Simulation summary

formula	space group	system	method	remark	result	observed
orthorhombic Ti<sub>4</sub>RuCu<sub>3</sub>	Pmm2, No. 25	-	DFT (r2SCAN)	-	length of lattice vector a 3.119 angstrom; unit-cell edge length b 6.243 angstrom; c-axis lattice parameter 5.901 angstrom; ρ 6.983 g/cm3; average nearest-neighbor distance 2.562 angstrom	-
tetragonal Cd<sub>2</sub>SeTe	P4/nmm, No. 129	uniaxial strain ∥ [100]: +3%	DFT (r2SCAN)	-	volume per atom 26.0 Å3/atom	-
orthorhombic MgSn<sub>2</sub>ZnTe<sub>4</sub>	Pmm2, No. 25	-	B3LYP	-	calculated minimum direct band gap 1.286 eV	-
Ge2MgS2Te	P-3m1	-	DFT-PBEsol	-	m<sub>e</sub>* 0.22 m₀	-
tetragonal V<sub>3</sub>WFe<sub>2</sub>	P4/mmm, No. 123	-	MACE-MPA-0 (machine-learned potential)	without LO-TO splitting	highest optical phonon frequency at Γ 295 cm-1	-
tetragonal Sc<sub>3</sub>HfAg<sub>4</sub>	I4/mmm, No. 139	I4/mmm ordering, 50% unlike pairs	DFT (r2SCAN)	-	near-Fermi-level density of states (DOS, window half-width ≈ 0.4 eV) 0.959 states/eV per atom; total-energy difference E − E(ordered P4/mmm) 4.892 meV atom⁻¹	-
hexagonal HfTiAl	P6<sub>3</sub>/mmc, No. 194	-	hybrid DFT (HSE06)	-	calculated electronic band gap 0.00 eV	-
Mn8Co10NiPd	I4/mmm	at 7.5 GPa	DFT-PBEsol	-	near-Fermi-level density of states (DOS, window half-width ≈ 0.4 eV) 1.129 states/eV per atom; DOS spin polarization near E<sub>F</sub> 26.79 %; highest spin moment of any atom 2.627 Bohr magnetons	-
monoclinic VNi<sub>2</sub>Pb	P2<sub>1</sub>/m, No. 11	-	DFT (r2SCAN)	-	⟨d⟩ from the Pb site to its 11 NNs 2.929 angstrom	-
tetragonal xenon tetrafluoride	I4/m, No. 87	4 GPa	r²SCAN+D3(BJ)	-	stiffness matrix element C13 24.08 GPa; stiffness matrix element C33 61.46 GPa; stiffness matrix element C44 14.44 GPa; Poisson's ratio (Hill) 0.295	-
tetragonal Fe<sub>5</sub>Co<sub>2</sub>Ni	I4/mmm, No. 139	-	DFT (r2SCAN)	-	magnetic moment 2.36 μB per atom	-
Hf4ZrTiN4O6	Cm	at 6 GPa	DFT-PBEsol	-	strong-absorption edge at α = 10 × 10⁴ cm⁻¹ 2.641 eV; reflectance R at λ = 589 nm 22.31 %; index of refraction n for 589 nm light 2.790; imaginary part of the refractive index at 589 nm 0.000; index of refraction n for 193 nm light 2.382; imaginary part of the refractive index at 193 nm 1.403	-
monoclinic Al<sub>2</sub>F<sub>3</sub>	C2/m, No. 12	in the In<sub>2</sub>F<sub>3</sub> lattice	evGW@r²SCAN	-	strong-absorption edge at α = 10 × 10⁴ cm⁻¹ 2.783 eV; reflectance R at λ = 589 nm 18.00 %; index of refraction n for 589 nm light 2.474; imaginary part of the refractive index at 589 nm 0.000; index of refraction n for 193 nm light 1.144; imaginary part of the refractive index at 193 nm 1.047	-
orthorhombic Rh<sub>6</sub>ZnPt	Cmmm, No. 65	-	PBEsol+DMFT	-	long-time d-shell moment in the paramagnet (maximum over sites) 0.148 Bohr magnetons; largest instantaneous d-electron local moment 1.292 Bohr magnetons; ratio of the quasiparticle effective mass to the band mass 1.201	-
sulvanite-type copper vanadium selenide	-	initial symmetry P-43m	HSE12s	-	calculated minimum direct band gap 2.011 eV	-
trigonal ScAl<sub>6</sub>GaN<sub>8</sub>	P3m1, No. 156	uniaxial strain ∥ [0001]: +3.6%	DFT (r2SCAN)	-	strong-absorption edge at α = 10 × 10⁴ cm⁻¹ 4.164 eV; reflectance R at λ = 589 nm 14.76 %; index of refraction n for 589 nm light 2.248; imaginary part of the refractive index at 589 nm 0.000; index of refraction n for 193 nm light 2.705; imaginary part of the refractive index at 193 nm 0.746	-
AuPF6	Fm-3m	-	DFT-PBEsol	-	formation energy per atom -1.92 eV per atom	-
monoclinic lanthanum disilicate	C2/m, No. 12	10 GPa	GW (G0W0@HSE06)	-	calculated electronic band gap 7.06 eV	-
La3In3Se2S4	P1	on the lattice of Y3In3Se2S4	PBE0	-	calculated minimum direct band gap 2.036 eV	-
tetragonal GaBP<sub>2</sub>	P-4m2, No. 115	-	optB88-vdW	without LO-TO splitting	highest optical phonon frequency at Γ 661 cm-1	-
rhombohedral In<sub>2</sub>Ga<sub>5</sub>P<sub>6</sub>Sb	R3m, No. 160	(0001) biaxial strain, ε = +0.75%	GW (G0W0@r²SCAN)	-	calculated minimum direct band gap 0.905 eV	-
orthorhombic Zn<sub>3</sub>GeS<sub>2</sub>Se<sub>2</sub>	Cmmm, No. 65	-	PET-OMat-S (machine-learned potential)	-	lowest zone-center optical phonon frequency (negative if imaginary) -92.90 cm-1	-
tetragonal SnBiO<sub>4</sub>	I-4m2, No. 119	-	MACE-MPA-0 (machine-learned potential)	-	volume per atom 16.0 Å3/atom	-
orthorhombic BaSc<sub>4</sub>O<sub>7</sub>	Pmmn, No. 59	-	SevenNet-l3i5 (machine-learned potential)	-	volume per atom 15.7 Å3/atom	-
cubic Ir<sub>2</sub>CdGa	Fm-3m, No. 225	-	DFT (r2SCAN)	without LO-TO splitting	highest optical phonon frequency at Γ 209 cm-1	-
cubic UCu<sub>5</sub>	F-43m, No. 216	-	hybrid DFT (HSE06)	-	calculated electronic band gap 0.00 eV	band gap = 0 eV (a metal, no gap)
tetragonal Au<sub>5</sub>Cu<sub>3</sub>	I4mm, No. 107	2 GPa	EAM (force field)	-	volume per atom 14.5 Å3/atom	-
Cu4Cd2SnSiS2Se6	Cm	-	DFT-PBEsol	doubtful: the gap is so narrow that the bands may be crossed or inverted	calculated electronic band gap 0.05 eV	-
tetragonal Ba<sub>2</sub>CuFeO<sub>3</sub>S	P4/nmm, No. 129	-3.6% biaxial strain parallel to (100), zero out-of-plane strain	DFT (r2SCAN)	-	reflectance R at λ = 589 nm 20.00 %; index of refraction n for 589 nm light 2.612; imaginary part of the refractive index at 589 nm 0.116; index of refraction n for 193 nm light 2.048; imaginary part of the refractive index at 193 nm 0.986	-
Nb2Mo3Se10	Cm	-3.6% biaxial strain in the (001) plane	OFR2	-	near-Fermi-level density of states (DOS, window half-width ≈ 0.4 eV) 0.304 states/eV per atom	-
NiW	Pm-3m	-	hybrid DFT (HSE06)	-	near-Fermi-level density of states (DOS, window half-width ≈ 0.2 eV) 0.512 states/eV per atom; mean carrier speed at the Fermi energy 5.365 10⁵ m/s	-
orthorhombic C<sub>6</sub>H<sub>2</sub>Cl<sub>2</sub>N<sub>2</sub>O	P2<sub>1</sub>2<sub>1</sub>2<sub>1</sub>, No. 19	-	HSE06+D3(BJ)	-	calculated electronic band gap 2.91 eV	-